Simulation summary

- CLa₂S (#166): r2SCAN electronic density of states at the Fermi level N(E_F) 0.074 per eV per atom
- V2Fe3Zn2 (Cmmm): r2SCAN electronic density of states at the Fermi level N(E_F) 0.52 per eV per atom
- GeMnRh (#46): r2SCAN electronic density of states at the Fermi level N(E_F) 0.37 per eV per atom
- AgAuZn₅ (#123): r2SCAN electronic density of states at the Fermi level N(E_F) 0.27 per eV per atom
- AlAu₄Y₂ (#166): r2SCAN electronic density of states at the Fermi level N(E_F) 0.44 per eV per atom
- Zr3RhPd2Al3 (P-62m): r2SCAN electronic density of states at the Fermi level N(E_F) 0.56 per eV per atom
- AuMg₂Pd (#225): r2SCAN electronic density of states at the Fermi level N(E_F) 0.30 per eV per atom
- GaPd₆Ta (#123): r2SCAN electronic density of states at the Fermi level N(E_F) 0.14 per eV per atom